{"formula": "DyBa2TlS5", "sg": "Cmc21", "xc": "r²SCAN+rVV10", "conduction-band effective mass [m_0]": 0.27}
{"formula": "C2HAgN4O2", "sg": "P21/c", "xc": "r²SCAN+rVV10", "conduction-band effective mass [m_0]": 7.30}
{"formula": "C5H11Cl2O3V", "sg": "P-1", "xc": "r²SCAN+rVV10", "conduction-band effective mass [m_0]": 11.00}
{"formula": "C5H4ClGeNOS", "sg": "P21/c", "xc": "r²SCAN+rVV10", "conduction-band effective mass [m_0]": 6.30}
{"formula": "ReSrBa2O6", "sg": "R-3", "xc": "r2SCAN", "conduction-band effective mass [m_0]": 2.50}
{"formula": "Mn2HgCs3Cl9", "sg": "R-3m", "xc": "r²SCAN+U+rVV10", "conduction-band effective mass [m_0]": 0.72}
{"formula": "Zn2Rb2Se2S", "sg": "C2/m", "xc": "r²SCAN+rVV10", "conduction-band effective mass [m_0]": 0.25}
{"formula": "C10H12Cl2N2Si", "sg": "C2/c", "xc": "r²SCAN+rVV10", "conduction-band effective mass [m_0]": 12.00}
{"formula": "SrTl2Te2", "sg": "R-3m", "xc": "r²SCAN+rVV10", "conduction-band effective mass [m_0]": 0.34}
{"formula": "MoNaCs2F6", "sg": "Fm-3m", "xc": "r²SCAN+U", "conduction-band effective mass [m_0]": 9.00}
{"formula": "ZrCs2P2", "sg": "Ibam", "xc": "r²SCAN+rVV10", "conduction-band effective mass [m_0]": 0.62}
{"formula": "CrMgCl4", "sg": "C2/c", "xc": "r²SCAN+U+rVV10", "conduction-band effective mass [m_0]": 8.30}